First-principles data

crystal	system	functional	remark	initial-state O 1s binding-energy shift (relative to its element's mean in the defect-free film) [eV]	initial-state O 1s binding-energy shift (relative to the same atom without the defect) [eV]
amorphous InGaZnO4 (cooled at 270 K/ps)	O atom (bonded to 2 In, 1 Ga and 1 Zn; 3.51 Å from the defect) at an O vacancy holding one H (charge +1; as H on metal; the missing O was bonded to 1 In, 1 Ga and 1 Zn; nearest metals Ga at 1.8 Å, Zn at 1.9 Å, In at 2.2 Å, Zn at 3.2 Å and Ga at 3.2 Å)	r²SCAN	not checked against measurements; a learned potential made the glass; without the cell's charged background, about 0.2 eV higher per unit of positive charge; with the core hole its sign may differ	0.17	0.11